PBEsol predicts that ZnTeO$_{4}$ in P2/c, monoclinic has a bulk modulus B of 139 GPa.
r2SCAN+U gives Li$_{2}$Ni$_{2}$Mo$_{3}$O$_{12}$ in P-1, triclinic a largest atom-resolved magnetic moment of 1.70 μ_B, a saturation magnetization of 0.00 T and an energy by which FM order is favored over the best competing order of -1.6 meV per magnetic atom.
derived from r2SCAN, and from the RPA on the lowest face (on RPBE's orbitals, with r2SCAN's relaxation) predicts that ZrNbSi in I4/mmm, tetragonal has a Gb/γ$_{s}$ with b the interatomic spacing and γ$_{s}$ from the RPA of 7.9.
HSE06 gives double perovskite Ba2ScNbO6 in Fm-3m a magnetization M of 0.00 μB per atom.